Computed values

## Mn7 Nb6(101̄1) surface (R3̄m, No. 166), 8.2 Å thin film
BEEF-vdW results
remark: doubtful: it includes the strain energy of another functional's geometry
surface energy: 2.81 J/m2

## Ge1 S2 Se2 Sn1 (Cm, No. 8), sheet, 1 ML
HSE06+D3 results
calculated band gap: 1.23 eV

## S2 V1 (Cmce, No. 64), sheet, 1 ML
DFT-LDA results
density of states within about 0.2 eV of the Fermi level: 0.995 states/eV per atom
largest spin moment on one atom: 0.016 μB

## Hg2 Se1 Te1(110) surface (I4̄2d, No. 122), 6.7 Å thin film
DFT (r2SCAN) results
mean distance to the nearest neighbour: 2.671 Å
distance between the film's outermost nuclei: 5.113 Å
shortest distance between two atoms: 2.611 Å

## Al2 Ca3 Ge4(010) surface (C2/m, No. 12), 6.1 Å thin film
hybrid DFT (HSE06) results
work function: 3.80 eV

## Cd2 O6 W1 Zn1 (P2₁/c, No. 14), Sb-for-Zn substitution (SbZn), 1/4 substitution
DFT (PBEsol) results
substitution energy: 2.18 eV

## N2 Ta1 Y1(010) surface (Pnma, No. 62), 8.0 Å thin film
DFT (PBEsol) results
calculated band gap: 0.00 eV

## La3 Pd5 Si1 (C2/m, No. 12), Ag-for-Pd substitution (AgPd) (12-fold site), 1/20 substitution
DFT (r2SCAN) results
lattice constant a: 10.78 Å
lattice constant b: 13.20 Å
lattice constant c: 7.517 Å
mean distance from the doped site to its 2 nearest neighbours: 2.609 Å
change in volume per atom: 0.671 %

## Mg4 Sc1 Se5(100) surface (I4/mmm, No. 139), 7.7 Å thin film
PET-MAD-S 1.6 (machine-learned potential) results
surface energy: 0.84 J/m2

## As4 Sc5 Se1(010) surface (Immm, No. 71), 8.1 Å thin film
r²SCAN+SOC results
work function: 3.68 eV

## RuNi4Al5 (C2/m), (100) surface, 11.8 Å film
SevenNet-l3i5 (machine-learned potential) results
surface energy: 1.82 J/m2

## Al5 As2 Sb3 (Cm, No. 8)
DFT (r2SCAN) results
formation energy: -0.38 eV/atom